Within r²SCAN, Zr2NiOsSb2 in P-4m2 is found to have a total magnetic moment per atom of 0.0 μ_B/atom. Within r²SCAN, Cs3ScSi2O6F2 in P-3m1 is found to have a total magnetic moment per atom of 0.0 μ_B/atom. BeAl₃As₃Te in R3m was studied in r²SCAN, where its total magnetic moment per atom equals 0.0 μ_B/atom. Within PBEsol, Sr₂OsC₂ in Pnma is found to have a total magnetic moment per atom of 0.0 μ_B/atom. HfGe in Pnma was studied in r²SCAN, where its total magnetic moment per atom equals 0.0 μ_B/atom. Within r2SCAN+rVV10, ordered In₀.₅Ga₀.₅S in R3m is found to have a total magnetic moment per atom of 0.0 μ_B/atom. Within r²SCAN, Bi₃Co₃O₁₁ in Pn3̄ (remark: the magnetic order is undecided) is found to have a total magnetic moment per atom of 0.1 μ_B/atom. tungsten diselenide in P6₃mc was studied in r2SCAN+rVV10, where its total magnetic moment per atom equals 0.0 μ_B/atom. Within r²SCAN, La₆Mg₃W₄N₁₆ in I4̄3d is found to have a total magnetic moment per atom of 0.0 μ_B/atom. Within r²SCAN, Cs₆Rb₃AuO in Ama2 is found to have a total magnetic moment per atom of 0.1 μ_B/atom. Within r²SCAN, Sc3As2Se in Immm is found to have a total magnetic moment per atom of 0.0 μ_B/atom. Within r²SCAN, Co₄Be₁₇Al₃ in P4̄3m is found to have a total magnetic moment per atom of 0.0 μ_B/atom.